Simulation summary

When the reaction H2* → 2 H* on Ru(0001) precovered with 2.5 chd per nm² (1.59 nm² cell, chd: 1,3-cyclohexadiene) is calculated with RPBE//rev-vdW-DF2 (remark: not checked against measurements; an adsorbed state may be short-lived), the reaction energy with each species adsorbed separately is -0.65 eV.

We ran rev-vdW-DF2 on CH$_{3}$C(O)O* → CH$_{2}$C(O)O* + H* on Mo(321) (remark: not checked against measurements) and found that its reaction energy with each species adsorbed separately is -0.31 eV.